Computed values

- N/Ge(100), coverage 12.5 N nm⁻², adsorbed on the clean p(2×2) buckled-dimer reconstruction, A = 1.28 nm² per surface cell: r2SCAN+rVV10 (remark: a rebuilt layer, which a real surface needn't reach; from a provisional projection) avg. N-Ge ICOHP (added N bonded to 3 Ge, ≥1 of them over 0.6 Å above it) -6.91 eV, mean ICOBI per N–Ge bond for added N coordinated to 3 Ge and lying more than 0.6 Å below at least one of them 0.86